Computed values

When hexagonal Zn₃S₂Te (P6₃mc, No. 186) is calculated with PET-OMAD-S (machine-learned potential), the elastic constant C44 is 22.99 GPa, the Poisson's ratio (Hill average) is 0.305, the longitudinal speed of sound in a polycrystal is 4.545 km/s, the transverse speed of sound in a polycrystal is 2.409 km/s and the elastic Debye temperature is 286.0 K.
We ran PET-OMAD-S (machine-learned potential) on K4Li4Te3Se (Pm) and found that its formation energy is -1.07 eV per atom.
When orthorhombic Ga₅As₂Sb₃ (Imm2, No. 44) is calculated with GGA-PBEsol, the volume is 26.1 Å³ per atom.
When B2PN (P-4m2) is calculated with GFN1-xTB (tight binding), the mean electron effective mass is 0.63 electron masses.